Computed values

With r²SCAN, we obtain for Co on the Al site at the coincidence interface between IrAl(110) and O-terminated α-quartz SiO₂(0001) (most stable site, one solute atom per 1.27 nm², matched at 10:6 surface cells, rotated by 0°, SiO2 strained by 1.4% and -0.6%) (remark: an idealized interface, with no sites tried inside the SiO2; the partner has distorted; the host has moments that may be an artifact) a distance from the Co solute to the nearest Ir atom of 2.51 angstrom, a distance from the Co solute to the nearest Al atom of 2.77 angstrom, a Bader partial charge of the Co impurity atom of 0.47 e, a Hirshfeld-projected local moment on the Co impurity atom of 2.12 μ_B and a cobalt solute atomic volume from Voronoi analysis of 17.4 Å^3.